[r2SCAN+rVV10] ordered Mg₀.₇₅Cd₀.₂₅Te (space group No. 115): mean phonon frequency (Mg) = 227 cm-1, mean phonon frequency (Cd) = 95 cm-1, mean phonon frequency (Te) = 97 cm-1
[r2SCAN+rVV10] NbSbF₁₀ (space group No. 2): mean phonon frequency (Nb) = 259 cm-1, mean phonon frequency (Sb) = 245 cm-1, mean phonon frequency (F) = 325 cm-1
[r2SCAN+rVV10] Tl₂PdCl₆ (space group No. 225): mean phonon frequency (Tl) = 38 cm-1, mean phonon frequency (Pd) = 209 cm-1, mean phonon frequency (Cl) = 174 cm-1
[r2SCAN+rVV10] Ni₂WSe₄ (space group No. 121): mean phonon frequency (Ni) = 173 cm-1, mean phonon frequency (W) = 158 cm-1, mean phonon frequency (Se) = 160 cm-1
[r²SCAN] pyrite-type SiN₂: mean phonon frequency (Si) = 514 cm-1, mean phonon frequency (N) = 746 cm-1
[r²SCAN] SrRhGe3 (space group I4mm): mean phonon frequency (Sr) = 117 cm-1, mean phonon frequency (Rh) = 162 cm-1, mean phonon frequency (Ge) = 145 cm-1
[r2SCAN+U] Sr2Mn3(HPO4)2(PO4)2 (space group P21/c): mean phonon frequency (Sr) = 120 cm-1, mean phonon frequency (Mn) = 185 cm-1, mean phonon frequency (H) = 1553 cm-1, mean phonon frequency (P) = 640 cm-1, mean phonon frequency (O) = 494 cm-1
[r2SCAN+U] Ba₃CrNb₂O₉ (space group No. 164): mean phonon frequency (Ba) = 114 cm-1, mean phonon frequency (Cr) = 286 cm-1, mean phonon frequency (Nb) = 244 cm-1, mean phonon frequency (O) = 391 cm-1